DFT results

| Compound | Symmetry | Functional | Result |
|---|---|---|---|
| Zn₃InGa₃ | P6₃/mmc, No. 194 | DFT (r2SCAN) | unscreened Drude ħω_p 6.87 eV; minimum unscreened plasma energy over polarizations 6.09 eV; lowest-energy plasmon 12.63 eV; localized surface plasmon resonance quality factor −ε_1/ε_2 at 633 nm 1.5; solar absorptance of an opaque sample 15 %; VLT (10 nm film) 10 % |
| Sr₂Rh₄GaGe₃ | P4̄m2, No. 115 | DFT (r2SCAN) | unscreened Drude ħω_p 4.06 eV; minimum unscreened plasma energy over polarizations 3.03 eV; lowest-energy plasmon 13.63 eV; localized surface plasmon resonance quality factor −ε_1/ε_2 at 633 nm 0.42; solar absorptance of an opaque sample 38 %; VLT (10 nm film) 32 % |
| Ag₆AlF₈ | P3̄m1, No. 164 | DFT (r2SCAN) | unscreened Drude ħω_p 2.35 eV; minimum unscreened plasma energy over polarizations 1.54 eV; lowest-energy plasmon 1.45 eV; interband absorption onset energy 2.76 eV; energy width of the transparent range above the plasmon 1.30 eV; solar absorptance of an opaque sample 75 % |
| LaMg2PtGa | I4mm | DFT (r2SCAN) | unscreened Drude ħω_p 5.03 eV; minimum unscreened plasma energy over polarizations 4.46 eV; lowest-energy plasmon 11.23 eV; localized surface plasmon resonance quality factor −ε_1/ε_2 at 633 nm 0.74; solar absorptance of an opaque sample 34 %; VLT (10 nm film) 30 % |